Calculated properties

1. Hf2ZrPdNiCuAl3 (Pm): HISS+SOC (remark: doubtful: it includes the strain energy of another functional's geometry) energy of mixing from Zr3PdNiCuAl3 and Hf3PdNiCuAl3 in the P-6 structure -1.448 meV/atom